DFT results

LiMgZnCoMn2O8 (P43), ion: Li, by: vacancy, directions: 1
functional: a search for hops corrected in HSE06 (with a learned potential, which alone relaxed some or all structures)
E_m(V_Li) along the lowest-barrier path (HSE06): 3.31 eV